Computed values

According to HSE06 hybrid DFT, Mg4N2HF (space group Imma, No. 74) has an average distance between H and its 6 nearest neighbours of 2.387 Å.